Simulation summary

r2SCAN predicts that Ca2Fe2Co3C4 [Fmmm] has a permittivity at 633 nm (ε1) of 4.1 and a permittivity at 633 nm (ε2) of 22. r2SCAN gives Mg8Ni2Pd [C2/m] an elastic constant (C46) of 10.4 GPa. r2SCAN gives Fe2CoAl [Pmmm] a field gradient Vzz (Co) of -2.61 ×10²¹ V/m², a field gradient's asymmetry (Co) of 0.81, a quadrupole coupling size (Co) of 26.5 MHz, a highest NQR line (Co) of 5.29 MHz, a field gradient Vzz (Al) of 0.80 ×10²¹ V/m² and a field gradient's asymmetry (Al) of 0.10. r2SCAN predicts that NaLi2TaO4 [I-42m] has an electrons per atom (filled shells, Ta 5d) of 2.5, a band centre from the valence band top (filled shells, Ta 5d) of -2.55 eV, an electrons per atom (filled shells, O 2p) of 5.0 and a band centre from the valence band top (filled shells, O 2p) of -1.40 eV.